Calculated properties

(100) MoSi2-type Au$_2$Al surface [I4/mmm, No. 139], 10.0 Å thick by MVS => average DOS within approximately ±0.2 eV of the Fermi level 0.310 states/eV per atom
Rh$_4$InSn$_6$ intermetallic [I$\bar{4}$2m, No. 121], (100)-oriented surface, 10.3 Å thick by vdW-DF2 => average DOS within approximately ±0.2 eV of the Fermi level 0.482 states/eV per atom
Zr5Se4 [I4/m], (001) surface, 5.4 Å film by r2SCAN => average DOS within approximately ±0.2 eV of the Fermi level 0.649 states/eV per atom
Pt$_2$NiCu$_3$ intermetallic [C2/m, No. 12], (100)-oriented surface, 7.8 Å thick by r2SCAN => average DOS within approximately ±0.2 eV of the Fermi level 0.709 states/eV per atom
Ag$_2$In$_3$ intermetallic [C2/m, No. 12] by rev-vdW-DF2 => average DOS within approximately ±0.2 eV of the Fermi level 0.365 states/eV per atom
RuIr [I41/amd], (110) surface, 6.7 Å film by MS-PBEl => average DOS within approximately ±0.2 eV of the Fermi level 1.326 states/eV per atom
YMn₆Ge₆(101̄1) surface [P6/mmm, hexagonal], slab thickness = 7.7 Å by LDA => average DOS within approximately ±0.2 eV of the Fermi level 0.900 states/eV per atom, near-E$_F$ spin polarization -26.81 %, maximum atom-resolved spin moment 3.871 μ_B
EuCuOSe [P4/nmm], (100) surface, 7.8 Å film by r2SCAN => average DOS within approximately ±0.2 eV of the Fermi level 0.728 states/eV per atom, near-E$_F$ spin polarization 78.14 %, maximum atom-resolved spin moment 6.258 μ_B
Ti$_6$ZnAs$_2$ (titanium zinc arsenide) [P$\bar{6}$2m, No. 189], (10$\bar{1}$0)-oriented surface, 11.9 Å thick by r2SCAN+D3(BJ) => average DOS within approximately ±0.2 eV of the Fermi level 1.032 states/eV per atom
(101) Y$_3$CBi surface [P4/mbm, No. 127], 7.9 Å thick by PBEsol => average DOS within approximately ±0.2 eV of the Fermi level 0.769 states/eV per atom
Cu8In [I4/mmm], (110) surface, 11.0 Å film by rev-vdW-DF2 => average DOS within approximately ±0.2 eV of the Fermi level 0.327 states/eV per atom
(10$\bar{1}$0) hexagonal Laves phase NbCr$_2$ surface, 12.6 Å thick by r2SCAN => average DOS within approximately ±0.2 eV of the Fermi level 0.993 states/eV per atom
Pd5Ag [Cmmm] by vdW-DF3-opt2 => average DOS within approximately ±0.2 eV of the Fermi level 1.503 states/eV per atom
NbFeNiGa intermetallic [I$\bar{4}$m2, No. 119] by HSE06 => average DOS within approximately ±0.2 eV of the Fermi level 0.114 states/eV per atom
TiV5 [Cmmm] by PBEsol => average DOS within approximately ±0.2 eV of the Fermi level 1.717 states/eV per atom
aluminum (Al), (0001)-oriented film, roughly 14 Å in thickness, outermost Al sites occupied by Ag by LDA (remark: doubtful) => average DOS within approximately ±0.2 eV of the Fermi level 0.482 states/eV per atom